{"compound": "trigonal PbWS₃Se", "space_group": "P3m1", "system": "P = 3 GPa", "method": "rev-vdW-DF2", "volume [Å³ per atom]": 20.3}
{"compound": "orthorhombic Ag₄Cu₃Sn₃", "space_group": "Amm2", "system": "P = 10 GPa", "method": "PBEsol", "volume [Å³ per atom]": 16.1}
{"compound": "rhombohedral YGaAl₂O₆", "space_group": "R3", "method": "PBEsol", "volume [Å³ per atom]": 10.0}
{"compound": "monoclinic PtCo₃GeSi₃", "space_group": "Pm", "system": "ε_biax = -1.2% in the (001) plane", "method": "MACE-MPA-0 (machine-learned potential)", "volume [Å³ per atom]": 12.8}